Calculated properties

formula & space group & case & method & remark & result \\
\hline
aqueous [Sn(C2H8N2)(H2O)2]²⁺ & - & seesaw, singlet, ligand bound by 2 amine N; ligand, in any protonation state: ethylenediamine & B3LYP-D4/C-PCM with 12 explicit outer waters & - & avg. d(Sn–N_amine) 2.346 Å; average Sn–O_w bond distance 2.508 Å; number of hydrogen bonds donated to outer-sphere water molecules 5; number of solute–outer water hydrogen bonds with the solute as acceptor 1 \\
NiAl & Pm-3m & free-standing 1.21 nm thick (110) film, 6 layers of atoms, upper face decorated with ordered fluorine adatoms (8.6 nm⁻²), J ∥ [1-10], T = 300 K & PBEsol on rescaled r2SCAN geometries & not checked against measurements & ballistic conductance divided by width (G_b/W) 14.4 G₀/nm; ballistic Landauer conductance per cross-sectional area G/A 0.918 ×10¹⁵ S/m²; Sharvin conductance per unit area relative to the bulk value 0.890; conductivity relative to bulk at the same constant relaxation time 0.681; ballistic conductance normalized to the clean-film value in the same crystallographic direction 1.03 \\
amorphous Al2O3 on an amorphous In3GaZn2O8 substrate & - & In atom (bonded to 5 O at 2.06 to 2.27 Å; 3.3 Å from the defect's centre; 6.6 Å into the amorphous In3GaZn2O8 from the interface) at an O vacancy with added 2 H (charge +2; 6.0 Å into the amorphous In3GaZn2O8 from the interface) in a stack & HSE06 ΔSCF & atoms' shifts narrowly missed their lab check; one small model of the interface; includes a wider rearrangement of the stack; the passivant doesn't stay bonded at the defect & ΔE_B(In 3d) relative to the same atom in the defect-free system 1.27 eV \\
isolated Ir adatom on the bare RuAl(110) surface & - & - & RPBE & the same calculation in r2SCAN+rVV10 missed its lab check on barriers & ΔE_hop, easy direction 0.632 eV \\
Si & - & Cr_i-B_Si complex, charge 0, spin 5/2, about C3v symmetry, nucleus: Si with 4 Si at 2.36 to 2.41 Å and 1 Cr at 2.79 Å, 2.79 Å from the atom with the most spin, mean of 3 alike & HSE06 & the isotropic part lacks core polarization & eigenvalue of A(²⁹Si) closest to zero 0.53 MHz; ²⁹Si hyperfine parameter A_2 (principal values ordered by magnitude) 0.98 MHz; largest-magnitude principal component of A(²⁹Si) -3.18 MHz \\
H interstitial near the Si(001) interface with Si4O5N2 & - & 8.2 Å into the Si from interface 2, bonded to 2 Si at charge +1, bonded to 1 Si at charge -1, Fermi level at the VBM of Si, against H2 molecules & HSE06 & one site in one model; not checked against measurements & formation energy for a defect charge of +1 0.79 eV; formation energy for a defect charge of 0 1.70 eV; formation energy for a defect charge of -1 2.46 eV \\
a-InGaZnO4 cooled at a rate of 3 × 10¹² K/s & - & O atom (bonded to 1 Ga and 2 Zn at 1.79 to 1.97 Å), quenched sample no. 4, free of defects & r2SCAN & such values missed their lab check; a learned potential made the glass & C_Q(¹⁷O) 5.32 MHz; electric-field-gradient (EFG) asymmetry η 0.61 \\
gas-phase dissociation HfH(NMe2)3⁺ → HfH(NMe2)2⁺ + NMe2 & - & - & ωB97M-V//ωB97X-D3(BJ) & not checked against measurements & energy of dissociation at 0 K 2.63 eV \\
quartz (SiO2) & P3_221 & N_O-As_Si complex, energetically preferred configuration in each charge state & HSE06 & not checked against measurements & charge-state +1 relaxation volume, Fermi level pinned to the valence band edge -6.2 Å3; relaxation volume in charge state +1 with the Fermi level at the conduction band minimum 10.6 Å3 \\
surface-bound H2O on aluminum-terminated θ-CuAl2(001) & - & - & r2SCAN+rVV10//rev-vdW-DF2 & the same calculation in rev-vdW-DF2 missed its lab check & ΔE_ads (negative for stable adsorption) -0.69 eV \\
polar orthorhombic (Pca21) ZrO2 with Ti on 6.25% of the cation sites & - & clamped to the polar phase's (001) plane at +3% biaxial strain, in its own lowest orientation, one quasi-random Zr30Ti2O64 cell & r2SCAN & not checked against measurements & computed VBM–CBM gap (counting any defect levels) 3.64 eV \\
HfF4 bulk & C2/c & etch reaction HfF4(s) + 2 NH3(g) → HfF4(NH3)2(g) & RPBE//r2SCAN+rVV10 & only r2SCAN+rVV10 has a lab check's verdict & ΔE_rxn per atom removed (overall reaction) -0.76 eV \\
gas-phase reaction SeH(CF3) → SeH + CF3 & - & - & a collision-limit estimate on CCSD(T)//PBE0-D3(BJ) & not checked against measurements & common logarithm of an upper bound on the high-pressure-limit rate constant in s⁻¹ at 200 °C -12.0; common logarithm of an upper bound on the high-pressure-limit rate constant in s⁻¹ at 300 °C -6.9; common logarithm of an upper bound on the high-pressure-limit rate constant in s⁻¹ at 400 °C -3.3 \\
amorphous Ta2O5 with 4.7 OH per nm² & - & reaction O-H* + Hf(MeCp)2Me(OMe) → O-Hf(MeCp)2(OMe)* + CH4 (Hf(MeCp)2Me(OMe) = methoxo(methyl)bis(methylcyclopentadienyl)hafnium), 1.27 nm² cell & ωB97M-V//r2SCAN+rVV10 & not checked against measurements; one patch of a glass that a learned potential made; the slab has a lower form & energy of the adsorbed products relative to the separated reactants -3.36 eV; ΔE_rxn (separated reactants → separated products) -3.13 eV; by-product desorption energy 0.23 eV \\
bixbyite In2O3 & Ia-3 & La_In, C2 site of the In sublattice, no net charge & r2SCAN & - & separation between the lanthanum atom and each of its 2 nearest oxygen atoms 2.29 Å; longitudinal force constant Φ_L(La–O) for the 2 O atoms nearest to La 6.3 eV/Å²; La–O distance (3rd to 4th nearest O atoms) 2.37 Å; spring constant for stretching between lanthanum and the 3rd to 4th closest oxygen atoms 4.8 eV/Å²; d(La–O) for the 5th–6th nearest O atoms 2.43 Å; La–O stretching force constant for the 5th to 6th nearest O atoms 3.6 eV/Å² \\
beta-Si3N4 & - & Nb_Si, overall spin moment 0 μB when the defect charge is +1, 1 μB when it is 0 & DD-r2SCAN & - & generalised configuration coordinate offset ΔQ between the +1 and 0 charge states 1.23 amu^½ Å; max. atomic displacement, +1/0 0.10 Å \\
Ce-substituted Pca2₁ ZrO2, 25% of cation sites & - & stress-free, Zr24Ce8O64 SQS supercell, one configuration & r2SCAN+rVV10 & not checked against measurements; the polar phase is strongly distorted & mean electronic dielectric constant 5.53 \\
Al on Pt's site in a stack of amorphous HfO2 between Pt(111) electrodes & - & interface 1, electrode-side interfacial plane, coordination 1 O + 9 Pt, 9.9×10^13 cm^-2 & r2SCAN & one site in one model; only its sign was checked against measurements & ΔSBH for electrons (positive = increase in effective work function) -0.05 eV \\
gaseous SiH3(NH2) & - & name: aminosilane & ωB97M-V//ωB97X-D3(BJ) & not checked against measurements & vertical ionization energy 9.99 eV; IE_ad 9.48 eV \\
Si dangling bond bonded to two C atoms and one N atom near the interface between nitrided SiO2 and 4H-SiC(11-20) & - & 0.6 Å into the 4H-SiC from interface 2, total charge 0, reaction: Si-H + HF → Si-F + H2 & r2SCAN+rVV10 & one path at one site in one model; not checked against measurements & initial-state energy relative to the isolated neutral passivated site and gas-phase HF 0.36 eV; saddle-point energy measured from the neutral passivated site and a gas-phase HF molecule at infinite separation 1.68 eV; energy of the final configuration relative to an isolated uncharged passivated centre and one HF molecule in vacuum -0.31 eV; reaction energy at infinite separation of reactants and products -1.44 eV \\
Si-O bond-breaking step in wet etching of low-k SiCOH (modeled by the Si(CH3)3-OSiH3 cluster) by HF in water & - & 1 M etchant, 3 more waters treated explicitly, associative channel & PBE0-D3(BJ)/SMD//B3LYP-D4 & this method missed its lab check & largest free energy barrier at 25 °C measured from the reactants or any preceding minimum 111.9 kJ mol⁻¹; log10 of the per-bond transition state theory rate in s⁻¹ at 25 °C in 1 M etchant -6.8 \\
reaction MoH2Cp2* → MoH2(cyclo[CCHCHCHCH])(Cp)* + H* on Si-terminated tetragonal MoSi2(112) precovered with 15.7 Si per nm² & - & simulation cell of 1.65 nm² in the surface plane & harmonic transition-state theory on RPBE//rev-vdW-DF2 & the barrier may be far too high, as the path may not begin at the reactant's lowest pose; the surface itself rearranges; the layer rearranges into a lower form than its reference; the search may have missed a lower arrangement of the layer; the layer is metastable; may be too fast, as any rise to the separated fragments isn't counted & log10 of the reaction probability per gas-surface collision at 300 °C -18.1 \\
Hf(OiPr)4 adsorbed on bare W(110) & - & coverage 0.67 per nm², intact & r2SCAN+rVV10 & this method missed its lab check; counts from the monomer, though the vapour can be largely dimers & binding energy to the surface (negative if bound) -3.99 eV \\
one ruthenium atom on an unsupported, defect-free monolayer of 1T-TiS2 & - & TS for passing through the sheet & r2SCAN+rVV10 & - & vertical distance from the sheet midplane 0.43 Å; q_Bader(Ru) 0.23 e; Hirshfeld magnetic moment of Ru 0.39 μB; net magnetic moment (spin) 0 μB; minimum Ru–S distance 2.26 Å; minimum Ru–Ti distance 2.43 Å \\
substitutional F on the O site in amorphous In-Ga-O (In:Ga = 3:1) & - & in place of an O atom that had two Ga neighbors at 1.81 and 1.99 Å and one In neighbor at 2.10 Å & HSE06 & a learned potential made the glass; not checked against measurements; one site in one model; includes a lasting rearrangement of the glass & (-/+) level's depth below the conduction band minimum -0.96 eV \\
zinc blende Si0.5Ge0.5 & F-43m & Cu_i, an ordered alloy, charge 0, spin 1/2, about Td symmetry, nucleus: Si with 4 Ge at 2.41 to 2.44 Å and 1 Cu at 2.45 Å, 2.45 Å from the atom with the most spin, mean of 4 alike & DD-PBE0 on HSE06 geometries & probably depends on the cell's size & site spin magnetisation (Voronoi-cell integration) 0.019 electrons \\
aqueous cleavage of the Si-As bond of Si(OH)3-AsH2 (a cluster model of arsenic-doped silicon) by water & - & associative pathway in pure water, 3 extra explicit H2O & PBE0-D3(BJ)/SMD//B3LYP-D4 & this method missed its lab check; the change with temperature is unreliable & log10 of the reaction rate per bond in 1/s from the Eyring equation for pure water at 80 °C 0.8; log10 of the reaction rate per bond in 1/s from the Eyring equation for pure water at 160 °C 1.8 \\
ytterbium-doped HfO2 in the polar Pca2_1 phase, Yb on 18.8% of cation sites with compensating V_O on 4.69% of O sites & - & stress-free, Hf26Yb6O61 SQS supercell, one configuration & HSE06 & not checked against measurements; the polar phase is strongly distorted; a more distorted form of the stress-free polar phase is lower & mean electronic dielectric constant 4.24 \\
I atom transfer from adsorbed SiFI3 to the Si-terminated Mo3Si(110) surface, leaving SiFI2* & - & - & harmonic transition-state theory on rev-vdW-DF2 & this method missed its lab check on barriers; the barrier may be too low, as DFT didn't follow the whole path & log10 k_fwd (s⁻¹) at 200 °C 10.9; log10 k_fwd (s⁻¹) at 300 °C 11.2; log10 k_fwd (s⁻¹) at 400 °C 11.4; log10 of the site-normalized backward rate constant in s⁻¹ at unit coverages, 300 °C 6.1; log10 of the reaction probability per gas-surface collision at 300 °C 0.0 \\
MnCl2(10-14) & - & reaction Mn(py)* + pyridine(g) → Mn(py)2* (py = pyridine) at a top Mn atom (originally bonded to 5 Cl), 1.58 nm² cell & rev-vdW-DF2//r2SCAN+rVV10 & not checked against measurements; a state may be metastable & ΔE_uptake of the ligand -0.49 eV \\
amorphous In-Ga-Zn oxide (In:Ga:Zn = 4:2:3) & - & O atom (bonded to 2 In, 1 Ga and 1 Zn; 3.44 Å from the defect) at interstitial H (charge +1; as a hydroxyl; nearest metals In at 2.6 Å, In at 2.7 Å, Zn at 2.9 Å, In at 3.2 Å and In at 3.3 Å) & r2SCAN & such values missed their lab check; a learned potential made the glass; the sign means little, as η is near 1 & C_Q(¹⁷O) -1.94 MHz; electric-field-gradient (EFG) asymmetry η 0.94 \\
hydroxylated (-111) surface of monoclinic HfO2 with 2.3 terminal and 2.3 bridging OH groups per nm² & - & F atom (bonded to B, and to Hf of the surface; one of 2 alike) of intact adsorbed BF3, surface coverage 0.76 nm⁻² & r2SCAN ΔSCF on r2SCAN+rVV10 geometries & its lab check passed, but had no case like this & fluorine 1s ionisation energy referred to the adsorbate-free surface's vacuum level after calibration against a single measured line 691.61 eV \\